Within rev-vdW-DF2, Ac2SiBr2 (P-3m1) (remark: doubtful) is found to have a hole mass (harmonic mean over directions) of 0.511 m_e.

Within DFT-PBEsol, tetragonal LuNbO₄ (I4₁/a) (in the unit cell of LuBiO₄) is found to have a hole mass (harmonic mean over directions) of 2.163 m_e.

Within DFT-r2SCAN, 8H-SiC (under biaxial strain of -2.4% in the (112̄0) plane, other dimensions fixed) is found to have a hole mass (harmonic mean over directions) of 0.578 m_e, an energy relative to the unstrained cell of 23.48 meV/atom and a mean in-plane stress, positive in tension of -15.76 GPa. In experiments on unstrained SiC (6H, P63mc), the hole mass is 1 m_e.

Within DFT-r2SCAN, rhombohedral NaCl (R3m) is found to have a hole mass (harmonic mean over directions) of 2.272 m_e.

Within DFT-r2SCAN, CuAlTe2 (I-42d) (-1.5% biaxial strain in the (001) plane) is found to have a hole mass (harmonic mean over directions) of 0.296 m_e, an energy relative to the unstrained cell of 2.989 meV/atom and a mean in-plane stress, positive in tension of -1.212 GPa.

Within TPSS, davemaoite (CaSiO₃) (Pm3̄m) (-2.25% isotropic strain within the (001) plane) (remark: doubtful) is found to have a hole mass (harmonic mean over directions) of 0.892 m_e.

Within LAK, tetragonal Rb₂NbO₃F (I4mm) is found to have a hole mass (harmonic mean over directions) of 1.700 m_e.

Within mBEEF, tetragonal Ba₂ZrS₂Te₂ (I4/mmm) is found to have a hole mass (harmonic mean over directions) of 0.377 m_e.

Within HSE06+D3, FeNb2S6 (Cm) (+1.6% uniaxial strain along [010], other dimensions held) (remark: doubtful) is found to have a hole mass (harmonic mean over directions) of 2.099 m_e.

Within DFT-r2SCAN, cubic NaAu₃TiTe₄ (P4̄3m) is found to have a hole mass (harmonic mean over directions) of 0.307 m_e.

monoclinic BeCdHgTe₃ (Cm) was studied in DFT-PBEsol, where its hole mass (harmonic mean over directions) equals 0.158 m_e, its shear modulus (Hill average) equals 19.37 GPa, its Young's modulus (Hill average) equals 51.03 GPa, its Poisson's ratio (Hill average) equals 0.318 and its longitudinal speed of sound in a polycrystal equals 3.321 km/s.

Sr2Ca4SeTe5 (C2/m) (+2% uniaxial strain along [010]) was studied in DFT (LDA), where its hole mass (harmonic mean over directions) equals 0.333 m_e.

Within TM, alpha-GeSe (+1.5% axial strain along [010] at fixed cross-section) (remark: doubtful) is found to have a hole mass (harmonic mean over directions) of 1.411 m_e.

Within DFT-PBEsol, rhombohedral Li₃CuCl₆ (R3) (remark: doubtful) is found to have a hole mass (harmonic mean over directions) of 2.094 m_e.

C12H12N2Te2 (P-1) (at 2 GPa) was studied in r2SCAN+rVV10, where its hole mass (harmonic mean over directions) equals 0.909 m_e.

tetragonal Cs₄RbAuO₂Te (P4/mmm) was studied in DFT-HSE06 (remark: doubtful), where its hole mass (harmonic mean over directions) equals 1.845 m_e.